Computed values

With r²SCAN, we obtain for ilmenite-type CoO3V [R-3] a lowest optical phonon frequency at Γ (imaginary shown as negative) of -1087 1/cm.
With r²SCAN, we obtain for HgZn2S2Te [P3m1] a density of 5.876 g/cm³, a mean nearest-neighbour (NN) spacing of 2.444 angstrom, a lattice parameter along the a axis of 4.113 angstrom, a c-axis lattice parameter of 10.09 angstrom and an average nearest-neighbor distance at the 4-coordinate Hg site of 2.555 angstrom.
With GGA-PBEsol, we obtain for O6PbRuTe [P312] (external pressure of 5 GPa) a lowest optical phonon frequency at Γ (imaginary shown as negative) of 92.61 1/cm.
With TASK, we obtain for Ca4Bi6O13 [Amm2] (remark: doubtful) an electron effective mass of 0.36 m_e.
Calculations on ordered ZnS0.8Te0.2 [R3m] with WC yield a volume per atom of 21.3 Å3/atom.
With optB86b-vdW, we obtain for Rb2InScS4 [P-3m1] an electron effective mass of 0.90 m_e.
Calculations on ordered Mg0.25Hg0.25Zn0.5S [R3m] with HSE yield a computed energy gap of 2.01 eV.
Calculations on ordered CaSn0.5Ge0.5S2 [P2/m] with LDA (remark: doubtful: it includes the strain energy of another functional's geometry) yield a formation energy from the elements of -1.31 eV atom⁻¹.